Q: What does PBEsol give for Hf3PbO [Cmcm]?
A: The E_f is -1.04 eV/atom.

Task: estimate the PBEsol result for Mg7Se5Te2 [R3m].
Answer: E_f -1.08 eV/atom

Q: What does LDA give for MgCd2ZnTe4 [R3m] (remark: doubtful: it includes the strain energy of another functional's geometry)?
A: The E_f is -0.39 eV/atom.

Task: estimate the r2SCAN result for CdHfSiO5 [C2/c].
Answer: E_f -2.94 eV/atom

Q: What does LDA give for MgCd4S4Se [Imm2] (remark: doubtful: it includes the strain energy of another functional's geometry)?
A: The E_f is -0.80 eV/atom.

Task: estimate the WC result for SrRh2Se6 [P-31m].
Answer: E_f -0.59 eV/atom

Q: What does PBEsol give for Fe5Mn3 [I4/mmm]?
A: The E_f is 0.07 eV/atom.

Task: estimate the PBEsol result for Mn2RuInN [P4/mmm].
Answer: E_f -0.17 eV/atom

Task: estimate the optPBE-vdW result for Na2VS2F [C2/m] (remark: doubtful: it includes the strain energy of another functional's geometry).
Answer: E_f -1.74 eV/atom

Task: estimate the AM05 result for Ga2SbAs [P-6m2] (remark: doubtful: it includes the strain energy of another functional's geometry).
Answer: E_f 0.01 eV/atom

Task: estimate the LDA result for Ru3PtAl4 [Pmmm] (remark: doubtful: it includes the strain energy of another functional's geometry).
Answer: E_f -0.80 eV/atom

Q: What does SCAN give for LuSeH [P-6m2]?
A: The E_f is -1.51 eV/atom.

Task: estimate the r2SCAN+rVV10 result for HfTi3Bi2P2 [P3m1].
Answer: E_f -0.87 eV/atom

Task: estimate the SevenNet-l3i5+D3(BJ) (machine-learned potential) result for Cd2OSe [I-42d].
Answer: E_f -0.75 eV/atom

Task: estimate the PBEsol result for TiPt2Al [P4/mmm].
Answer: E_f -0.98 eV/atom

Q: What does PBEsol give for NaLiRaSnSe4 [I-4]?
A: The E_f is -1.12 eV/atom.